DFT results

| Formula | Case | Functional | Remark | Result |
|---|---|---|---|---|
| a-HfO2 (6.7 OH/nm²) | reaction AlMe2(OiPr) → AlMe(OiPr)* + Me* (AlMe2(OiPr) = isopropoxodimethylaluminium), 1.19 nm² cell | r2SCAN+rVV10 | this method missed its lab check on barriers; one patch of a glass that a learned potential made | transition-state energy (relative to the separated reactants) -1.98 eV |
| bare Ru(0001) slab | reaction Hf(NMe2)4 → C8H23HfN4* + H* (by C-H scission; Hf(NMe2)4 = tetrakis(dimethylamido)hafnium) at a full inhibitor layer of benzenethiol (bound by PhSH → C6H5* + S* + ½ H2; 1.9 per nm²), 1.57 nm² cell | r2SCAN+rVV10 | not checked against measurements; the inhibitors move aside, over an unknown barrier | transition-state energy (relative to the separated reactants) 0.36 eV; activation barrier (from the adsorbed state) 1.29 eV; shift of the transition-state energy by the inhibitor (inhibited less uninhibited surface, each at its best site) 3.93 eV; reaction energy (from the separated reactants to the adsorbed products) -0.45 eV |
| amorphous Si3N4, surface groups: 4.3 NH2/nm² + 4.3 NH/nm² | reaction N-H* + HfCp(NMe2)3 → N-Hf(C5H5)(NMe2)2* + HNMe2 (HfCp(NMe2)3 = (cyclopentadienyl)tris(dimethylamido)hafnium) at a full inhibitor layer of acetic acid (bound by AcOH + NH2* → C2H3O2* + NH3; 4.3 per nm²), less one molecule per cell,, 1.16 nm² cell | r2SCAN+rVV10 | not checked against measurements; its edge-sharing tetrahedra may be unusually reactive; one patch of a glass that a learned potential made; the slab has a lower form | transition-state energy (relative to the separated reactants) 0.46 eV; activation barrier (from the adsorbed state) 1.40 eV; shift of the transition-state energy by the inhibitor (inhibited less uninhibited surface, each at its best site) 0.94 eV; reaction energy (from the separated reactants to the adsorbed products) -0.19 eV; reaction energy (from the separated reactants to the separated products) -0.93 eV |
| bare W(110) | reaction [C5H7O2]* + HfCl4 → Cl* + [C5H7O2]HfCl3* at a full inhibitor layer of acetylacetone (enol) (bound by Hacac → C5H7O2* + ½ H2; 2.7 per nm²), 1.48 nm² cell | rev-vdW-DF2//r2SCAN+rVV10 | not checked against measurements; a higher saddle may lie on the way; an unconfirmed saddle | transition-state energy (relative to the separated reactants) 0.67 eV; activation barrier (from the adsorbed state) 1.00 eV |
| a-SiO2 (4.1 OH/nm²) | reaction O-H* + HfCp2Cl2 → O-Hf(C5H5)Cl2* + CpH (HfCp2Cl2 = dichlorobis(cyclopentadienyl)hafnium) at a full inhibitor layer of acetic acid (bound by AcOH + OH* → C2H3O2* + H2O; 3.4 per nm²), 1.45 nm² cell | HSE06-D3(BJ)//r2SCAN+rVV10 | not checked against measurements; a spectator ligand has slipped on or left its metal; one patch of a glass that a learned potential made; the slab has a lower form | transition-state energy (relative to the separated reactants) 2.72 eV; activation barrier (from the adsorbed state) 3.74 eV; shift of the transition-state energy by the inhibitor (inhibited less uninhibited surface, each at its best site) 2.60 eV; reaction energy (from the separated reactants to the adsorbed products) 1.48 eV |
| TiN(111), with a full layer of O in the places of the next N, and H on one O in three | reaction O-H* + Mo(NMe2)4 → O-Mo(NMe2)3* + HNMe2 (Mo(NMe2)4 = tetrakis(dimethylamido)molybdenum), 0.93 nm² cell | rev-vdW-DF2//r2SCAN+rVV10 | r2SCAN+rVV10 missed its lab check on barriers; from a constrained structure, not a true saddle | transition-state energy (relative to the separated reactants) -0.85 eV |
| bare Cu(111) slab | reaction HfCl4 → HfCl3* + Cl* at a full inhibitor layer of hexafluoroacetylacetone (enol) (bound by Hhfac → C5HO2F6* + ½ H2; 2.7 per nm²), 1.48 nm² cell | r2SCAN+rVV10 | not checked against measurements; the inhibitors move aside, over an unknown barrier; the top may be a constrained point on the way into the layer | transition-state energy (relative to the separated reactants) 0.19 eV; shift of the transition-state energy by the inhibitor (inhibited less uninhibited surface, each at its best site) 1.30 eV |
| a-Al2O3 (7.2 OH/nm²) | reaction MoCl5 → MoCl4* + Cl* at a full inhibitor layer of CF3C2H4SH (bound by CF3C2H4SH + OH* → C3H4SF3* + H2O; 2.7 per nm²), less one molecule per cell,, 1.11 nm² cell | r2SCAN+rVV10 | not checked against measurements; from a constrained structure, not a true saddle; one patch of a glass that a learned potential made; the slab has a lower form | transition-state energy (relative to the separated reactants) -0.59 eV; activation barrier (from the adsorbed state) 1.35 eV; shift of the transition-state energy by the inhibitor (inhibited less uninhibited surface, each at its best site) 1.17 eV |